Computed values

compound; system; functional; remark; result
hydrogen interstitial defect in a-In-Zn-O, In/Zn = 1/3; 153-atom sample no. 6; HISS; "a learned potential made the glass; the activation energy is too high, to judge by measurements; the highest saddle's energy is only estimated"; effective long-range hopping barrier with the deepest site as energy zero, charge +1 1.47 eV
interstitial H in amorphous In-Ga-Zn oxide (In:Ga:Zn = 1:3:6); 154-atom sample no. 1; r2SCAN; "a learned potential made the glass; the activation energy is too high, to judge by measurements"; effective long-range hopping barrier with the deepest site as energy zero, charge +1 1.33 eV
interstitial H in non-crystalline Ga2O3; 180-atom sample no. 5; DD-PBE0; "a learned potential made the glass; the activation energy is too high, to judge by measurements; the highest saddle's energy is only estimated"; effective long-range hopping barrier with the deepest site as energy zero, charge +1 1.45 eV
oxygen vacancy (V_O) in amorphous indium gallium oxide with In:Ga = 2:1; 180-atom sample no. 3; HSE06; "a learned potential made the glass; not checked against measurements"; effective long-range hopping barrier with the deepest site as energy zero, charge +2 1.34 eV
hydrogen interstitial (H_i) in low-density amorphous InGaZnO4, density 5.53 g/cc; 168-atom sample no. 4; HISS; "a learned potential made the glass; the activation energy is too high, to judge by measurements; corrected for the glass's own relaxation"; effective long-range hopping barrier with the deepest site as energy zero, charge +1 1.39 eV
H_i defect in amorphous In-Ga-Zn oxide, cation ratio In:Ga:Zn = 3:2:1; 174-atom sample no. 5; HISS; "a learned potential made the glass; the activation energy is too high, to judge by measurements"; effective long-range hopping barrier with the deepest site as energy zero, charge +1 1.20 eV
H_i defect in amorphous In-Ga-Zn oxide, cation ratio In:Ga:Zn = 10:1:1; 177-atom sample no. 1; HISS; "a learned potential made the glass; the activation energy is too high, to judge by measurements; the highest saddle's energy is only estimated"; effective long-range hopping barrier with the deepest site as energy zero, charge +1 1.88 eV
oxygen vacancy (V_O) in amorphous indium gallium oxide with In:Ga = 3:1; 180-atom sample no. 3; HSE06 (relaxed in HSE06); "a learned potential made the glass; not checked against measurements"; effective long-range hopping barrier with the deepest site as energy zero, charge +2 1.34 eV